| crystal | system | functional | mean Z* of Sc [e] | mean Z* of Hf [e] | mean Z* of V [e] | mean Z* of O [e] |
|---|---|---|---|---|---|---|
| HfO₂:Sc,V (9.38 and 9.38 cat%, respectively) in the monoclinic P21/c phase | 0 GPa, Hf₂₆Sc₃V₃O₆₄ quasirandom supercell, single configuration | r2SCAN+rVV10 | 3.92 | 5.23 | 5.61 | -2.57 |